Computed values

At the HSE level, TiLaSe3 (Pnma) shows a theoretical band gap Eg of 1.11 eV.
At the HSE level, SnCuOS (P4/nmm) shows a theoretical band gap Eg of 0.00 eV.
According to HSE, Cd3SeF4 (Cc) has a theoretical band gap Eg of 2.87 eV.
At the HSE level, FeMoBaP2 (I-4m2) shows a theoretical band gap Eg of 0.00 eV.
According to HSE, C10H14MnN8O2 (P-1) has a theoretical band gap Eg of 5.23 eV.
At the r²SCAN level, Cu4ScSe4 (I-42m) shows a theoretical band gap Eg of 0.00 eV.
At the HSE level, MnSe2 (manganese diselenide) (R-3m) shows a theoretical band gap Eg of 0.00 eV.
At the HSE level, Rb3UO4 (Cmmm) shows a theoretical band gap Eg of 2.80 eV.
According to r²SCAN, In3CuZr2 (Cm) has a theoretical band gap Eg of 0.00 eV.
According to HSE, HfGd2S5 (Pnma) has a theoretical band gap Eg of 1.96 eV.
According to HSE, Ba5Ga6O14 (Cmc21) has a theoretical band gap Eg of 4.57 eV.
According to HSE, C14H10ClN3O4 (P-1) has a theoretical band gap Eg of 2.29 eV.
According to r²SCAN, NaGaNbP3O12 (R3c) has a theoretical band gap Eg of 3.16 eV.
At the HSE level, CaCoHf2N4 (Cmcm) shows a theoretical band gap Eg of 1.02 eV.
According to HSE, RhCuBi2O6 (P2_1/c) has a theoretical band gap Eg of 0.81 eV.
According to HSE, InRb3Cs2Br6 (C2/m) has a theoretical band gap Eg of 4.08 eV.
According to HSE, La4N2Se3 (C2/c) has a theoretical band gap Eg of 2.39 eV.
According to HSE, NbMoS4 (Cmm2) has a theoretical band gap Eg of 0.53 eV.
According to HSE, ScVTe2O8 (P21/c) has a theoretical band gap Eg of 3.99 eV.
At the HSE level, AlFeMgO4 (P4_122) shows a theoretical band gap Eg of 4.30 eV.
At the r²SCAN level, Zn4MgSr2Si3 (P-4m2) shows a theoretical band gap Eg of 0.00 eV.
At the HSE level, CsRbGd2Te4 (P-6m2) shows a theoretical band gap Eg of 1.99 eV.
According to r²SCAN, Rh4Sr3Si4 (I-43m) has a theoretical band gap Eg of 0.00 eV.
According to HSE, BaYbCN2Cl2 (Cm) has a theoretical band gap Eg of 2.77 eV.
At the HSE level, USeI (Pmmn) shows a theoretical band gap Eg of 1.63 eV.
According to r²SCAN, CoRh2Pt (P4/mmm) has a theoretical band gap Eg of 0.00 eV.
At the HSE level, Ga3LaCaS7 (P2_1) shows a theoretical band gap Eg of 3.33 eV.
At the HSE level, PuCd2Cs3Br9 (P-3m1) shows a theoretical band gap Eg of 0.00 eV.
At the r²SCAN level, Zn4Rh5Sc (P4/mmm) shows a theoretical band gap Eg of 0.00 eV.
According to r²SCAN, Zn4RhNi3 (Pmmm) has a theoretical band gap Eg of 0.00 eV.
At the HSE level, NbLaBa2O6 (P2_1/c) shows a theoretical band gap Eg of 4.59 eV.
At the HSE level, C26H28CoN2O10 (P-1) shows a theoretical band gap Eg of 3.99 eV.